Simulation summary

Cd₃SSe₃TeZn₂ (Cm, #8)
functional: rev-vdW-DF2
computed min. direct gap: 0.220 eV

NaCdClBr2 (P21/m)
functional: PBEsol
B0: 16 GPa

Cd₄Se₂SnTe₃ (R3m, #160)
functional: r2SCAN
atomic volume: 26.6 Å³ per atom

CsKHfF6 (P312)
functional: MS-PBEl
computed band gap: 7.39 eV